Computed values

We ran MS2 on antifluorite Na₂Se(110) (space group Fm3̄m, no. 225) (19.3 Å film) (remark: doubtful: it includes the strain energy of another functional's geometry) and found that its E_surf is 0.36 J/m^2.

When ZrTa₂Nb₃N₆ (space group Cm, no. 8) is calculated with DFT (PBEsol), the cell length a is 12.17 Å, the unit-cell edge length b is 2.985 Å and the c-axis length is 7.557 Å.

We ran DFT (PBEsol) on Na4SiGeO6 (space group Cm) and found that its me* is 0.45 mₑ.

We ran DFT (PBEsol) on Zn₃HgS₂Te₂ (space group P3m1, no. 156) and found that its formation energy is -0.43 eV/atom.

When gray antimony (Sb) is calculated with DFT (PBE), the density of states N(E) averaged over approximately EF ± 0.4 eV is 0.186 states/eV per atom.

When a nitrogen atom occupying an oxygen lattice site (N_O) (next to 1 Hf and 2 Sn) in HfSnO₄ (space group Cmmm, no. 65) (1 in 16) is calculated with DFT (PBE), the net spin magnetic moment per cell is 1 μ_B and the maximum site-projected spin moment is 0.967 μ_B.

When B₂AsSb(112̄0) (space group R3m, no. 160) (7.1 Å film) is calculated with DFT-LDA (remark: doubtful: it includes the strain energy of another functional's geometry), the E_surf is 1.50 J/m^2.

When TiO₂-B is calculated with DFT (PBE), the theoretical smallest direct gap is 2.936 eV. Experimentally, TiO2 (anatase, I41/amd) has a smallest direct gap of 3.5 eV.

When a two-dimensional crystal of Sb₄SeTe₅ (space group C2/m, no. 12) (2 layers) is calculated with PBE+D3(BJ), the E_vac − E_VBM is 4.67 eV.

When Pb₅S₄Se(100) (space group C2/m, no. 12) (6.2 Å film) is calculated with MACE-MPA-0 (machine-learned potential), the E_surf is 0.37 J/m^2.

We ran DFT (r2SCAN) on a two-dimensional crystal of HfSSe (space group P2₁/m, no. 11) (2 layers) and found that its theoretical band gap Eg is 1.00 eV.

When a phosphorus atom occupying a tellurium lattice site (P_Te) (site 3 of 8) in ZrMo₃Te₈ (space group Pm, no. 6) (1 in 16) is calculated with r²SCAN+rVV10 (remark: doubtful: it includes the strain energy of another functional's geometry), the substitution energy is 0.52 eV.

We ran MS2 on an arsenic atom occupying a germanium lattice site (As_Ge) (site 2 of 3) in Ge₃Si₇ (space group R3m, no. 160) (1 in 9) (remark: doubtful: it includes the strain energy of another functional's geometry) and found that its substitution energy is 0.66 eV.

When a neutral silicon vacancy defect (Vac_Si) (site 2 of 5) in SnSi₅C₆ (space group P3m1, no. 156) (48-atom cell, from the pure elements) is calculated with MACE-MPA-0 (machine-learned potential), the formation energy E_f is 5.81 eV.

We ran DFT (PBEsol) on Fe2SiP (space group Pmc21) and found that its cell length a is 2.829 Å, its unit-cell edge length b is 5.887 Å, its c-axis length is 5.285 Å, its mass density is 6.443 g/cm3, its avg. NN distance rNN is 2.243 Å and its shortest interatomic distance is 2.229 Å.

We ran DFT-LDA on rock-salt InP(001) (8.3 Å film) (remark: doubtful: it includes the strain energy of another functional's geometry) and found that its E_surf is 0.63 J/m^2. Measurements on InP (F-43m) find a surface energy of 0.86 J/m² ((110) face, fracture surface energy).